Q: What does r2SCAN-D4//ωB97X-D3(BJ) give for the ScCl(SH)⁺ + Cl + 2e⁻ channel in electron ionization of gaseous ScCl₂(SH) (remark: not checked against measurements)?
A: The 0 K thermochemical threshold energy is 12.00 eV.

Q: What does PBE0-D3(BJ)//ωB97X-D3(BJ) give for electron-impact dissociative attachment of NbOBr₂ gas forming NbOBr and Br⁻ (remark: not checked against measurements)?
A: The 0 K thermochemical threshold energy is 0.87 eV.

Task: estimate the PBE0-D3(BJ)//ωB97X-D3(BJ) result for the gas-phase dissociative ionization e⁻ + Se(CF3)Cl → SeCl⁺ + CF3 + 2 e⁻ (remark: not checked against measurements).
Answer: 0 K thermochemical threshold energy 11.69 eV

Q: What does PBE0-D3(BJ)//ωB97X-D3(BJ) give for the gas-phase dissociative ionization e⁻ + In(allyl)Me2 → In(allyl)Me + CH3⁺ + 2 e⁻ (remark: not checked against measurements)?
A: The 0 K thermochemical threshold energy is 12.52 eV.

Q: What does PBE0-D3(BJ)//ωB97X-D3(BJ) give for the gas-phase dissociative electron attachment e⁻ + MoOCl(NEtMe) → MoCl(NEtMe) + O⁻ (remark: not checked against measurements; a ground state's spin is unsure)?
A: The 0 K thermochemical threshold energy is 4.96 eV.

Task: estimate the CCSD(T)//ωB97X-D3(BJ) result for the gas-phase reaction e + NbO(OH)₂ → Nb(OH)₂ + O⁺ + 2e (remark: not checked against measurements; a large triples correction).
Answer: 0 K thermochemical threshold energy 20.88 eV

Task: estimate the r2SCAN-D4//ωB97X-D3(BJ) result for the gas-phase dissociative ionization e⁻ + Hf(MeCp)2Me → Hf(MeCp)2 + CH3⁺ + 2 e⁻ (remark: not checked against measurements; a ground state's spin is unsure).
Answer: 0 K thermochemical threshold energy 13.21 eV

Task: estimate the PBE0-D3(BJ)//ωB97X-D3(BJ) result for the gas-phase reaction e + SiF(NH₃) → Si(NH₃) + F⁺ + 2e (remark: not checked against measurements).
Answer: 0 K thermochemical threshold energy 23.17 eV

Task: estimate the PBE0-D3(BJ)//ωB97X-D3(BJ) result for the gas-phase dissociative ionization e⁻ + NEtMe → C2H5⁺ + NMe + 2 e⁻ (parent molecule: ethylmethylaminyl radical) (remark: not checked against measurements).
Answer: 0 K thermochemical threshold energy 11.20 eV

Task: estimate the r2SCAN-D4//ωB97X-D3(BJ) result for the gas-phase dissociative electron attachment e⁻ + Ru(Me-amd)2 → Ru(Me-amd) + Me-amd⁻ (Me-amd: N,N'-dimethylacetamidinato) (remark: not checked against measurements; a ground state's spin is unsure).
Answer: 0 K thermochemical threshold energy 2.93 eV

Task: estimate the PBE0-D3(BJ)//ωB97X-D3(BJ) result for the gas-phase dissociative electron attachment e⁻ + PdCpF → PdCp⁻ (rearranged) + F (remark: not checked against measurements; a ground state's spin is unsure).
Answer: 0 K thermochemical threshold energy 2.43 eV

Q: What does ωB97M-V//ωB97X-D3(BJ) give for the gas-phase ion-pair formation e⁻ + SiI(NMe2)3 → SiI(NMe2)2⁺ + NMe2⁻ + e⁻ (remark: not checked against measurements)?
A: The 0 K thermochemical threshold energy is 9.38 eV.